Relaxed structures from a DFT study of B on Si's site next to interstitial K in SiO2 (P3221)

They can include metastable forms and reference structures, such as a clean host or a free molecule. Learned potentials proposed many of the starting structures, and made any amorphous part.

A periodic cell (BKO96Si47, charge +1, net moment 1 μB), relaxed in HSEsol:
145
Lattice="-12.3311 4.2716 0 -2.4662 -12.8149 0 7.3987 4.2716 10.8366" pbc="T T T"
Si -6.145 -10.539 0.02
Si -1.242 -1.979 0.035
Si -3.712 -6.168 0.054
Si -13.489 -6.244 0.178
O -12.534 -2.652 0.251
O -4.693 -10.315 0.673
O -7.229 -5.982 0.679
O -4.788 -1.862 0.705
O -7.166 2.455 0.7
O -12.148 2.56 0.728
O -7.367 -2.382 0.92
O -9.65 -6.851 0.979
O -4.816 -6.776 1.044
O -12.106 -5.929 0.975
O -2.481 -5.684 1
O -10.008 -2.009 0.965
O -2.283 -2.511 1.139
O -9.672 1.736 1.078
O -4.679 1.782 1.175
O -2.233 -10.929 1.293
Si -6.209 -6.533 1.786
Si -8.667 -2.274 1.828
Si -3.72 -2.295 1.821
Si -11.083 2.003 1.798
Si -6.129 1.982 1.83
Si -3.727 -10.781 1.866
Si -10.936 -6.61 1.876
B -2.028 -6.178 2.166
O -6.712 -7.916 2.424
O 0.71 -3.648 2.425
O -11.445 -7.995 2.48
K -12.319 -3.76 2.481
O -4.196 -3.66 2.525
O -6.61 0.587 2.461
O -1.728 0.633 2.485
O -2.41 -7.434 2.585
O -8.868 -3.693 2.56
O -1.07 -5.543 2.89
O -8.535 -1.114 2.927
O -3.614 -1.145 2.936
O -3.731 -9.659 3.032
O -6.063 -5.444 2.96
O 1.436 -1.176 2.968
O -6.055 3.097 2.991
O -10.615 -5.543 3.062
Si -7.549 -8.603 3.615
Si -0.166 -4.376 3.552
Si -2.634 -0.073 3.615
Si -7.549 -0.035 3.606
Si -9.952 4.217 3.619
Si -2.885 -8.494 3.721
Si -9.703 -4.379 3.738
Si -5.118 -4.347 3.65
O 1.482 1.144 4.205
O -1.109 -3.323 4.301
O -3.535 1.028 4.35
O -8.426 1.118 4.293
O -1.561 -9.143 4.43
O -8.441 -7.495 4.364
O -10.698 -3.278 4.383
O -6.044 -3.261 4.38
O 0.84 -5.081 4.593
O -4.141 -5.06 4.71
O -1.664 -0.787 4.68
O -6.631 -0.732 4.72
O -4.081 3.563 4.685
O -3.757 -7.675 4.771
O -9.045 3.607 4.793
O -8.786 -4.955 4.882
Si 1.396 2.349 5.264
Si 1.406 -6.325 5.429
Si -6.104 -2.057 5.447
Si -1.173 -2.138 5.391
Si -8.518 2.236 5.445
Si -3.597 2.223 5.417
Si -8.435 -6.384 5.521
Si -3.634 -6.293 5.594
O 2.837 2.597 5.944
O -2.102 -6.014 5.994
O 0.283 -1.894 6.023
O -4.636 -1.788 6.035
O -6.977 -6.168 6.136
O -7.092 2.487 6.137
O -2.152 2.486 6.06
O -9.545 -1.676 6.152
O 0.361 1.97 6.421
O 0.33 -6.792 6.527
O -2.197 -2.575 6.553
O 2.778 -2.523 6.571
O -4.611 1.815 6.591
O -7.072 6.052 6.624
O -7.092 -2.444 6.655
O -4.505 -6.498 6.92
Si -1.063 2.046 7.15
Si -1.113 -6.503 7.172
Si 1.321 -2.281 7.19
Si -3.626 -2.229 7.202
Si 3.774 2.089 7.17
Si -8.527 -2.152 7.316
Si -6.038 2.054 7.273
Si -6.032 -6.433 7.4
O -1.697 -7.859 7.794
O -1.422 0.595 7.758
O 3.183 0.745 7.819
O 0.877 -3.653 7.895
O 3.269 -7.785 7.974
O -4.198 -3.517 7.967
O -6.486 0.688 7.984
O -4.028 4.988 8.027
O -3.468 -1.011 8.242
O -1.026 -5.388 8.322
O 1.369 -1.095 8.276
O -1.01 3.125 8.343
O 3.847 3.238 8.292
O 3.929 -5.284 8.449
O -5.932 3.216 8.384
O -6.131 -5.249 8.482
Si 2.272 0.049 8.95
Si -2.45 0.052 8.867
Si 2.287 -8.481 9.04
Si -0.11 -4.26 9.005
Si -0.101 4.295 8.97
Si -5.073 -4.214 9.119
Si -7.426 0.072 9.132
Si -5.054 4.358 9.081
O -3.267 1.333 9.404
O -1.043 -3.085 9.578
O 1.309 1.144 9.621
O 1.325 -7.376 9.694
O -1.064 5.353 9.692
O -6.028 5.453 9.715
O 4.067 -3.026 9.825
O -5.916 -3.125 9.934
O -4.091 -4.951 10.147
O -1.706 -0.61 10.125
O 3.193 -0.59 10.104
O 0.9 3.69 10.071
O 0.743 -4.886 10.215
O 5.628 3.653 10.206
O -4.1 3.754 10.247
O -6.524 -0.628 10.269
Si -3.687 2.265 10.623
Si -1.199 -2.001 10.747
Si 1.225 2.278 10.756
Si -1.184 6.483 10.83

A periodic cell (BKO96Si47), relaxed in HSEsol:
145
Lattice="-12.3311 4.2716 0 -2.4662 -12.8149 0 7.3987 4.2716 10.8366" pbc="T T T"
Si -3.636 -6.179 0.058
Si -13.406 -6.181 0.182
Si -11.412 -2.183 0.199
O -4.669 -10.375 0.562
O -7.214 -6.003 0.671
O -4.823 -1.872 0.735
O -7.148 2.445 0.733
O -12.156 2.582 0.695
O -7.459 -2.212 0.823
O -2.342 -5.748 0.862
O -9.617 -6.961 0.978
O -12.039 -5.888 1.023
O -12.652 -2.705 1.044
O -9.683 1.745 1.028
O -4.765 -6.725 1.072
O -2.293 -2.503 1.091
O -10.1 -2.072 1.139
O -4.65 1.747 1.147
O -2.196 -10.862 1.261
Si -3.711 -10.76 1.793
Si -6.165 -6.496 1.788
B -1.496 -6.433 1.77
Si -3.708 -2.288 1.809
Si -8.676 -2.219 1.846
Si -11.089 2.021 1.766
Si -6.084 1.969 1.83
Si -10.857 -6.579 1.897
O -6.667 -7.877 2.441
O -2.206 -7.624 2.389
O 0.693 -3.602 2.416
O -1.67 0.643 2.43
O -4.151 -3.64 2.549
O -6.557 0.59 2.496
O -11.438 -7.896 2.581
O -8.623 -3.647 2.595
O -3.838 -9.619 2.923
O -1.031 -5.6 2.867
O -8.52 -1.059 2.949
O -3.581 -1.109 2.894
O 1.456 -1.131 2.908
O -10.38 -5.512 3.035
O -6.054 -5.388 2.953
O -5.993 3.1 2.965
K -0.005 -8.28 3.097
Si -2.94 -8.437 3.545
Si -0.155 -4.445 3.5
Si -7.504 -8.598 3.604
Si -2.559 -0.073 3.567
Si -7.543 0.018 3.629
Si -10.001 4.265 3.635
Si -9.463 -4.362 3.74
Si -5.127 -4.278 3.652
O 1.357 1.141 4.209
O -6.061 -3.133 4.29
O -8.423 1.204 4.258
O -8.426 -7.538 4.374
O -1.067 -3.414 4.351
O -3.422 1.023 4.352
O -3.836 -7.483 4.47
O 0.944 -5.093 4.51
O -10.43 -3.278 4.458
O -1.86 -9.202 4.554
O -1.585 -0.84 4.588
O -4.055 3.549 4.672
O -4.261 -4.926 4.84
O -6.665 -0.647 4.797
O -9.128 3.652 4.833
O -8.556 -4.996 4.871
Si 1.166 2.291 5.32
Si 1.486 -6.293 5.407
Si -1.148 -2.175 5.367
Si -6.117 -2.01 5.44
Si -3.592 2.21 5.412
Si -8.539 2.287 5.443
Si -8.452 -6.449 5.547
Si -3.692 -6.266 5.511
O -2.155 -6.032 5.932
O 0.293 -1.899 6.027
O 2.612 2.611 5.974
O -4.654 -1.769 6.05
O -7.106 2.551 6.113
O -2.211 2.554 6.142
O -9.549 -1.577 6.235
O 0.312 -6.792 6.394
O -7.096 -6.41 6.373
O -2.203 -2.499 6.543
O -4.658 1.75 6.519
O 0.205 1.769 6.493
O -7.259 6.076 6.467
O -7.107 -2.474 6.621
O 2.791 -2.511 6.58
O -4.531 -6.637 6.833
Si -1.12 -6.496 7.074
Si 3.638 2.093 7.122
Si 1.328 -2.283 7.194
Si -3.637 -2.221 7.211
Si -6.056 2.065 7.234
Si -8.516 -2.164 7.328
Si -1.183 2.049 7.26
Si -5.983 -6.559 7.511
O -1.667 -7.852 7.728
O 3.115 0.741 7.807
O 3.244 -7.818 7.913
O 0.904 -3.669 7.882
O -4.169 -3.557 7.928
O -6.553 0.72 7.947
O -1.728 0.727 7.979
O -1.014 -5.377 8.224
O 3.796 3.23 8.244
O -3.566 -1.068 8.328
O 1.344 -1.112 8.296
O -5.879 3.239 8.312
O -3.822 4.901 8.305
O -0.988 3.174 8.38
O 3.985 -5.362 8.506
O -6.034 -5.291 8.508
Si -0.038 4.333 8.944
Si 2.263 -8.51 8.983
Si -0.11 -4.275 8.964
Si 2.259 0.026 8.972
Si -5.016 -4.207 9.128
Si -2.688 0.046 9.077
Si -7.417 0.065 9.137
Si -5.01 4.265 9.187
O 1.297 -7.404 9.631
O -1.027 -3.094 9.552
O 1.3 1.117 9.66
O -5.995 5.433 9.686
O -0.976 5.404 9.674
O 4.004 -3.09 9.821
O -3.656 1.1 9.8
O -5.823 -3.094 9.953
O 1.015 3.72 9.99
O 3.22 -0.617 10.082
O 5.612 3.622 10.137
O -4.015 -4.914 10.163
O 0.711 -4.929 10.18
O -1.775 -0.658 10.201
O -6.428 -0.592 10.222
O -4.309 3.546 10.429
Si 1.219 2.311 10.733
Si 1.256 -6.305 10.802
Si -1.19 -2.042 10.754
Si 6.16 2.278 10.828
Si -1.152 6.501 10.831
